Computed values

Y3Ni6Ge5 (space group Immm) / DFT-r2SCAN / mass density 7.52 g cm⁻³ / E_compound − E_competing phases 55 meV atom⁻¹ / cohesive energy 4.91 eV atom⁻¹ / DOS at E_F 0.72 per eV per atom
ZnSb4Te7 (space group P-3m1) / vdW-DF3-opt2 / mass density 6.47 g cm⁻³ / E_compound − E_competing phases 35 meV atom⁻¹
CaZn7O8 (space group P3m1) / DFT-HSE06 / mass density 5.19 g cm⁻³ / E_compound − E_competing phases 35 meV atom⁻¹
Rh2Cu (space group P-3m1) / DFT-r2SCAN / mass density 11.35 g cm⁻³ / E_compound − E_competing phases 48 meV atom⁻¹ / cohesive energy 4.88 eV atom⁻¹ / DOS at E_F 1.00 per eV per atom
Ti4NbC4 (space group C2/m) / DFT-r2SCAN / mass density 5.30 g cm⁻³ / E_compound − E_competing phases 0 meV atom⁻¹ / cohesive energy 7.10 eV atom⁻¹ / DOS at E_F 0.30 per eV per atom
LaGe3 (space group R-3m) / r²SCAN+rVV10 / mass density 6.84 g cm⁻³ / E_compound − E_competing phases 83 meV atom⁻¹ / cohesive energy 4.61 eV atom⁻¹ / DOS at E_F 0.41 per eV per atom
Cu2Ga2TeS3 (space group C2) / DFT-r2SCAN / mass density 4.95 g cm⁻³ / E_compound − E_competing phases 42 meV atom⁻¹ / cohesive energy 3.65 eV atom⁻¹
K6CdTe4 (space group P63mc) / r²SCAN+rVV10 / mass density 3.29 g cm⁻³ / E_compound − E_competing phases -29 meV atom⁻¹ / cohesive energy 2.69 eV atom⁻¹
ZnAl(HAsO4)(AsO4)·2H2O (space group P21), no spin / r²SCAN+rVV10 / mass density 3.43 g cm⁻³ / cohesive energy 4.28 eV atom⁻¹
UAuGa5 (space group P4/mmm) / DFT-r2SCAN / mass density 9.72 g cm⁻³ / E_compound − E_competing phases 35 meV atom⁻¹ / cohesive energy 3.59 eV atom⁻¹ / DOS at E_F 0.37 per eV per atom
Cd4Te3S (space group P-43m) / r²SCAN+rVV10 / mass density 5.61 g cm⁻³ / E_compound − E_competing phases 27 meV atom⁻¹ / cohesive energy 2.55 eV atom⁻¹
Cs3Eu4AgMo8O32 (space group C2) / DFT-r2SCAN / mass density 5.03 g cm⁻³ / E_compound − E_competing phases 15 meV atom⁻¹ / cohesive energy 5.52 eV atom⁻¹
Sr3HoRhO6 (space group R-3c) / DFT-r2SCAN / mass density 6.69 g cm⁻³ / E_compound − E_competing phases -62 meV atom⁻¹
Hg3BeTe4 (space group I-42m) / r²SCAN+rVV10 / mass density 7.48 g cm⁻³ / E_compound − E_competing phases 14 meV atom⁻¹ / cohesive energy 2.22 eV atom⁻¹
HfTi4N5 (space group I4/m) / DFT-r2SCAN / mass density 7.33 g cm⁻³ / cohesive energy 6.82 eV atom⁻¹ / DOS at E_F 0.429 per eV per atom
FeNi12Ge3 (space group P4/mmm) / DFT-r2SCAN / mass density 9.23 g cm⁻³ / E_compound − E_competing phases 9 meV atom⁻¹ / cohesive energy 4.72 eV atom⁻¹ / DOS at E_F 0.50 per eV per atom
CaMg2As2 (space group P-3m1) / DFT-r2SCAN / mass density 3.41 g cm⁻³ / E_compound − E_competing phases -107 meV atom⁻¹ / cohesive energy 3.39 eV atom⁻¹ [observed: density 3.4 g/cm³ (Al2CaSi2 type, X-ray density)]
CeRuGa2 (space group P21/m) / DFT-r2SCAN / mass density 8.57 g cm⁻³ / E_compound − E_competing phases -15 meV atom⁻¹ / cohesive energy 4.65 eV atom⁻¹ / DOS at E_F 0.55 per eV per atom
CsAuTe (space group Pmma) / r²SCAN+rVV10 / mass density 6.48 g cm⁻³ / E_compound − E_competing phases -65 meV atom⁻¹ / cohesive energy 3.14 eV atom⁻¹
Ba15VGe16Si16 (space group P1) / DFT-r2SCAN / mass density 4.91 g cm⁻³ / E_compound − E_competing phases 120 meV atom⁻¹ / cohesive energy 4.01 eV atom⁻¹
alpha-Zn2V2O7 (space group C2/c) / DFT-r2SCAN / mass density 3.95 g cm⁻³ / E_compound − E_competing phases -20 meV atom⁻¹ / cohesive energy 5.17 eV atom⁻¹
Ba2Sr(BO3)2 (space group C2/m) / DFT-r2SCAN / mass density 4.93 g cm⁻³ / E_compound − E_competing phases -2 meV atom⁻¹ / cohesive energy 6.26 eV atom⁻¹
BaB6 (space group Pm-3m) / DFT-r2SCAN / mass density 4.32 g cm⁻³ / cohesive energy 6.10 eV atom⁻¹ / DOS at E_F 0.01 per eV per atom [observed: density 4.36 g/cm³ (cubic, 289 K)]
SrGaSiH (space group P3m1) / DFT-r2SCAN / mass density 4.13 g cm⁻³ / E_compound − E_competing phases -17 meV atom⁻¹ / cohesive energy 3.42 eV atom⁻¹